formula & space group & functional & remark & formation energy per atom [eV per atom] \\
\hline
TaMoNiAl & F$\bar{4}$3m, no. 216 & LDA & doubtful: it includes the strain energy of another functional's geometry & -0.13 \\
Zr$_{2}$WMo & P4mm, no. 99 & WC & - & 0.02 \\